Computed values

When amorphous Sn₀.₃₈Al₀.₃₄Zn₀.₂₈O₁.₅₅ is calculated with r²SCAN+rVV10 (remark: a learned potential made the glass), the density is 5.341 g/cm³, the Young's modulus is 125 GPa, the mean coordination of the cations is 4.97, the mean bond length is 1.969 Å and the formation energy is -2.20 eV/atom.
We ran r²SCAN with HSE06's shift on amorphous Zr₀.₆₂Al₀.₂Si₀.₁₈O₁.₉ (remark: a learned potential made the glass) and found that its calculated Tauc gap is 5.32 eV and its refractive index at 633 nm is 1.983.
We ran r2SCAN meta-GGA on amorphous In₀.₉₄Si₀.₀₆O₁.₅₃ (remark: a learned potential made the glass) and found that its static dielectric constant is 14.8.
When amorphous Si65Mg35 oxide is calculated with a learned potential, the density is 2.453 g/cm³, the number density is 73.64 atoms/nm³ and the mean coordination of the cations is 4.219.
We ran r2SCAN meta-GGA on amorphous Al₀.₆₈Si₀.₃₂O₁.₆₆ (remark: a learned potential made the glass) and found that its static dielectric constant is 7.29.
We ran r²SCAN with HSE06's shift on amorphous silicon magnesium oxynitride (Si₀.₈₃Mg₀.₁₇O₀.₇₃₂N₀.₇₃₂) (remark: a learned potential made the glass) and found that its calculated Tauc gap is 4.86 eV and its refractive index at 633 nm is 1.769.
When amorphous Si94La6 oxide is calculated with r2SCAN meta-GGA (remark: a learned potential made the glass), the static dielectric constant is 4.27.
When amorphous Fe66Hf20Ni14 is calculated with r2SCAN meta-GGA (remark: a learned potential made the glass), the density is 9.877 g/cm³, the mean coordination is 12.5, the mean bond length is 2.686 Å and the formation energy is -0.0132 eV/atom.